Computed values

tetragonal ordered Al0.5Ga0.5As (#115) (+1.6% biaxial strain in the (001) plane, other dimensions held) was studied in DFT-PBE, where its strain energy per atom equals 5.337 meV atom⁻¹ and its half-trace of the in-plane stress tensor (compression negative) equals 2.176 GPa.